Computed values

| compound | symmetry | method | volume [Å³/atom] |
|---|---|---|---|
| La2MgNi3Ga4 | P-4m2, #115 | r2SCAN | 18.6 |
| HfZrTiNi2Pd2As4 | Pm, #6 | r2SCAN | 16.6 |
| CoFe3(PO4)4 | Pm, #6 | r2SCAN+U | 11.4 |
| SrPtIn3 | Pnma, #62 | r2SCAN | 24.9 |
| Y3TiBi5 | P6_3/mcm, #193 | r2SCAN+rVV10 | 27.0 |
| MgTiPdAu | F-43m, #216 | r2SCAN | 16.4 |
| Cs3Tb2YTe6 | C2/m, #12 | r2SCAN+rVV10 | 38.9 |
| Sc4BiAsTe2 | P2/m, #10 | r2SCAN | 24.7 |
| Ca2Ga5Sn | Cmcm | r2SCAN | 22.1 |
| TaNb2C2 | R-3m, #166 | r2SCAN | 12.9 |
| Zr10CoBi6 | P-31m | r2SCAN | 22.9 |
| Ca2PdPt3As4 | P-4m2 | r2SCAN | 19.2 |
| Ba2AgZn4Ge3 | P-4m2, #115 | r2SCAN | 21.8 |
| MnGeF6 | Fm-3m, #225 | r2SCAN+U | 14.8 |
| Ti8Ga4C3N | P-3m1, #164 | r2SCAN | 13.4 |
| MoNi5Zn4 | P4/mmm | r2SCAN | 11.8 |
| NbGaSb | P4/nmm, #129 | r2SCAN | 19.3 |
| Sc6ZnAl3 | P2_1/m, #11 | r2SCAN | 20.2 |
| VWRh6 | P4/mmm, #123 | r2SCAN | 13.8 |
| C11H15BF2 | P-1, #2 | r2SCAN+rVV10 | 8.2 |
| C13H9Cl2N5 | P-1, #2 | r2SCAN+rVV10 | 10.7 |
| Pb3Ga2I8 | C2/m, #12 | r2SCAN+rVV10 | 42.8 |
| Ca2CuAu6 | P-3m1, #164 | r2SCAN | 19.8 |
| Ti3Nb2Si4 | P2_1/c, #14 | r2SCAN | 15.1 |